With BEEF-vdW, we obtain for famatinite-type As4GaIn3 (I-42m, #121) (-3% uniaxial strain along [001]) a cell volume per atom of 28 Å^3/atom.

With PET-OMAD-S (machine-learned potential), we obtain for Al4Cu2W3 (C2/m, #12) a min. optical phonon freq. at Γ (imag. as negative) of 70.27 cm⁻¹.

Calculations on C6Cl3F3 (C2/c) with PET-MAD-S 1.6 (machine-learned potential) (remark: doubtful: it includes the strain energy of another functional's geometry) yield a heat of formation of -0.6 eV atom⁻¹.

Calculations on Hf3O8Sn (P-4m2, #115) with DFT (PBEsol) yield an electron band mass of 0.44 m₀.